Calculated properties

Compound, Symmetry, System, Functional, Remark, Dopant acceptor level above the valence-band top [eV], "Defect's deepest level, from the nearer band edge [eV]"
Li3CaAlTe2Se2, "Pnma, orthorhombic", As-for-Se substitution, "r2SCAN+rVV10, against HSE06's band edges", -, 1.06, 1.06
AcMgI5, "P2/m, monoclinic", Te-for-I substitution, "r2SCAN+rVV10, against HSE06's band edges", -, 0.71, 0.71
YBi2O4I, P4/mmm, Pb on Bi's site, "r2SCAN, against HSE06's band edges", -, 0.40, 0.40
Mg3Te2I2, "P-4m2, tetragonal", Li-for-Mg substitution, "r2SCAN+rVV10, against HSE06's band edges", -, 1.11, 1.11
Be3Te2I2, P-4m2, Li on Be's site, a hydrogen-like model (on r2SCAN+rVV10's band mass), a hydrogen-like estimate, 0.22, 0.22